First-principles data

clean (001) face of HfO₂ in the monoclinic phase, F atom (in C4F4; bonded to C; F-C 1.34 Å; one of 2 alike) of reacted hexafluorobutadiene (split into C4F4 (on Hf and O) and 2 × F (on Hf)), at a coverage of 0.95/nm²
functional: r²SCAN on r²SCAN+rVV10 geometries
remark: the surface is metastable, as it has a lower form; other products may be lower
F Bader charge (ground state): -0.64 e
Bader charge on core-ionised F, counting the hole's positive charge: 0.07 e
gain in QTAIM electron population of the adsorbate due to the core hole (exaggerates the charge transfer): 0.30